Simulation summary

Formula & Functional & Remark & Result \\
\hline
melt-quenched amorphous Sb0.48Se0.52 & r2SCAN+rVV10 & a learned potential made the glass & density 5.353 g/cm³; elastic modulus (E) 21.2 GPa; CN_avg 2.62; average bond length d_avg 2.686 Å; formation energy -0.139 eV per atom \\
melt-quenched amorphous silicon aluminum boron oxynitride (Al/(Si+Al+B) = 0.22, B/(Si+Al+B) = 0.16, N/(N+O) = 0.62) & r2SCAN & a learned potential made the glass & static k value 7.63 \\
melt-quenched amorphous silicon aluminum oxynitride (Al/(Si+Al) = 0.3, N/(N+O) = 0.31) & r2SCAN+rVV10 & a learned potential made the glass & density 2.804 g/cm³; elastic modulus (E) 147 GPa; average coordination number of the cations 4.12; average bond length d_avg 1.723 Å; formation energy -2.36 eV per atom \\
amorphous Ge35As17Se48 & r2SCAN with HSE06's shift & a learned potential made the glass & n (λ = 1550 nm) 3.140 \\
melt-quenched amorphous Ti0.37Ta0.33Nb0.3O2.315 & r2SCAN+rVV10 & a learned potential made the glass & density 5.376 g/cm³; elastic modulus (E) 94.5 GPa; average coordination number of the cations 5.53; average bond length d_avg 1.947 Å; formation energy -3.06 eV per atom \\
melt-quenched amorphous In0.55Ga0.33Zn0.12O1.44 & r2SCAN+rVV10 & a learned potential made the glass & density 6.253 g/cm³; elastic modulus (E) 108 GPa; average coordination number of the cations 5.14; average bond length d_avg 2.067 Å; formation energy -1.84 eV per atom \\
melt-quenched amorphous As0.29Te0.33Se0.38 & r2SCAN with HSE06's shift & a learned potential made the glass; this method failed a lab check: Tauc gap, between like materials & calculated Tauc band gap 1.00 eV \\
melt-quenched amorphous Mg0.5Al0.45Si0.05O1.275 & r2SCAN & a learned potential made the glass & formation energy -2.967 eV per atom \\
melt-quenched amorphous Hf0.68Ti0.22Sc0.1O1.95 & r2SCAN+rVV10 & a learned potential made the glass & density 7.930 g/cm³; elastic modulus (E) 149 GPa; average coordination number of the cations 6.33; average bond length d_avg 2.078 Å; formation energy -3.65 eV per atom \\
melt-quenched amorphous In0.53Ga0.37Zn0.1O1.45 & r2SCAN with HSE06's shift & a learned potential made the glass & n (λ = 633 nm) 2.051 \\
melt-quenched amorphous Ga0.3Ge0.14Te0.56 & r2SCAN+rVV10 & a learned potential made the glass & density 5.394 g/cm³; elastic modulus (E) 30.2 GPa; CN_avg 3.16; average bond length d_avg 2.676 Å; formation energy -0.191 eV per atom \\
amorphous Ge31Te36Se33 & r2SCAN & a learned potential made the glass & static k value 17.3 \\
melt-quenched amorphous Ge0.2Sb0.15Se0.6S0.05 & r2SCAN with HSE06's shift & a learned potential made the glass & n (λ = 1550 nm) 2.673 \\
amorphous In43Sn38Si19 oxide & r2SCAN+rVV10 & a learned potential made the glass & density 5.917 g/cm³; elastic modulus (E) 108 GPa; average coordination number of the cations 5.46; average bond length d_avg 2.046 Å; formation energy -1.99 eV per atom \\
melt-quenched amorphous Ge0.09As0.2Te0.31Se0.4 & r2SCAN & a learned potential made the glass & static k value 15.5 \\
melt-quenched amorphous Ti0.64Y0.36O1.82 & r2SCAN+rVV10 & a learned potential made the glass & density 4.515 g/cm³; elastic modulus (E) 132 GPa; average coordination number of the cations 6.15; average bond length d_avg 2.097 Å; formation energy -3.55 eV per atom \\